{"formula": "rhodium diantimonide", "sg": "Pnnm", "xc": "GGA-PBE", "net moment [μB per atom]": 0.0}
{"formula": "CoCuRb2Cl6", "sg": "P4/mmm", "xc": "r2SCAN+U+rVV10", "net moment [μB per atom]": 0.2}
{"formula": "TiRbCl4", "sg": "Cmcm", "xc": "r2SCAN+U", "net moment [μB per atom]": 0.0}
{"formula": "SnRbCsI6", "sg": "P4212", "xc": "r2SCAN+rVV10", "net moment [μB per atom]": 0.0}